## gas-phase dissociative ionization e⁻ + Li(Me-amd) → Li + Me-amd⁺ (rearranged) + 2 e⁻, Me-amd: N,N'-dimethylacetamidinato
ωB97M-V//ωB97X-D3(BJ) results
remark: not checked against measurements
thermochemical threshold energy at 0 K: 11.98 eV